Simulation summary

## ordered Ge₀.₂₅Si₀.₇₅O₂ (P4̄m2), at 9 GPa
GLLB-SC results
conduction-band effective mass: 0.67 m0

## ordered SnS₀.₅Se₁.₅ (P2/m), +3.6% biaxial strain in the (001) plane, other dimensions held
PBE+D3(BJ) results
conduction-band effective mass: 0.08 m0

## ordered W₀.₂₅Mo₀.₇₅S₂ (Pmm2)
GFN1-xTB (tight binding) results
remark: doubtful: it relaxed to a cell whose proportions differ from the given one's by over 8%
conduction-band effective mass: 0.83 m0

## Sn₂GeSi₃N₈ (Pm)
LDA results
conduction-band effective mass: 0.35 m0

## Mg₅CdO₆ (C2/m), +1.5% biaxial strain in the (001) plane
LDA results
conduction-band effective mass: 0.31 m0

## In₄TeSe₂S (P3m1)
PBE+D3(BJ) results
remark: doubtful: the gap is so narrow that the bands may be inverted
conduction-band effective mass: 0.06 m0

## ZnSiO₃ (C2/m), -1.5% uniaxial strain along [010]
PBEsol results
conduction-band effective mass: 0.34 m0

## ordered Cd₀.₈Zn₀.₂Se (I4̄m2)
PBEsol+D3(BJ) results
conduction-band effective mass: 0.07 m0

## ordered Mg₀.₅Zn₀.₅O (P3m1), -2.25% uniaxial strain along [11-20]
PBE+D3 results
conduction-band effective mass: 0.26 m0

## ScGe₂TaO₆ (Fm3̄m)
PBE results
conduction-band effective mass: 0.29 m0

## ordered Hf₀.₅Zr₀.₅O₂ (Pc)
LDA results
remark: doubtful
conduction-band effective mass: 1.91 m0

## Si₂N₂O (Cmc2₁), +1.5% biaxial strain in the (010) plane
PBE results
conduction-band effective mass: 0.45 m0

## In₂Ga₃Al₃N₈ (Cm), +1.5% uniaxial strain along [001], other dimensions held
PBE results
remark: doubtful: the differences between the cells may be largely numerical noise or rounding
conduction-band effective mass: 0.16 m0

## ordered Sn₀.₅Si₀.₅O₂ (C2), +1.6% uniaxial strain along [010]
PBEsol results
conduction-band effective mass: 0.63 m0

## ordered Mg₀.₄Hg₀.₆Te (Imm2)
LDA results
conduction-band effective mass: 0.03 m0

## InAl₃P₂As₂ (P3m1), on the lattice of GaAl3P2As2
r2SCAN+D3(BJ) results
conduction-band effective mass: 0.36 m0

## HfZrTiO₆ (P3m1)
PBEsol results
conduction-band effective mass: 1.70 m0

## Mg₂C (Fm3̄m), -1.2% uniaxial strain along [001]
LDA results
remark: doubtful
conduction-band effective mass: 0.27 m0

## orthorhombic LaTaO₄, +3.6% shear strain between [100] and [010]
PBE results
remark: doubtful
conduction-band effective mass: 1.18 m0

## rock-salt AgCl, +0.8% biaxial strain in the (111) plane
PBEsol results
conduction-band effective mass: 0.26 m0
experiment: unstrained AgCl (Fm-3m): electron mass = 0.41 m_e (polaron)

## ordered GaSe₀.₅S₀.₅, 2D sheet
revTPSS results
conduction-band effective mass: 0.20 m0

## ordered Ga₀.₆₂₅Al₀.₃₇₅S (P3m1)
LDA results
conduction-band effective mass: 0.64 m0

## ordered Hf₀.₂₅Zr₀.₇₅O₂ (P4̄m2), +1.6% biaxial strain in the (001) plane, other dimensions held
PBE results
conduction-band effective mass: 0.84 m0

## SnSi2 (Imm2)
PBE results
remark: doubtful: the gap is so narrow that the bands may be inverted
conduction-band effective mass: 0.23 m0

## MgZn₂O₃ (P6₃mc), at 3 GPa
PBEsol results
conduction-band effective mass: 0.22 m0

## Sc₄Ga₃BN₈ (Pm), at 6 GPa
GLLB-SC results
conduction-band effective mass: 0.35 m0

## In₃GaAl₃P₇ (R3m)
PBE+D3 results
conduction-band effective mass: 0.15 m0

## Ta2O5 (C2/m), -1.5% biaxial strain in the (001) plane
PBE results
conduction-band effective mass: 0.45 m0

## ordered Na₂S₀.₅Se₀.₅ (P4/mmm), -1% biaxial strain in the (001) plane
r2SCAN+D3(BJ) results
conduction-band effective mass: 0.29 m0

## ordered MoS₀.₅Se₁.₅ (P3̄m1), -0.75% biaxial strain in the (0001) plane
r2SCAN+D3(BJ) results
conduction-band effective mass: 0.61 m0

## ordered GaTe₀.₁₂₅Se₀.₈₇₅ (P3m1), -2.4% biaxial strain in the (0001) plane
PBEsol+D3 results
conduction-band effective mass: 0.34 m0

## SrCaTi2O6 (Cmcm), +1% biaxial strain in the (001) plane
PBEsol results
remark: doubtful: differences from other cells or methods may come from unequal k-meshes, smearings or other settings
conduction-band effective mass: 0.68 m0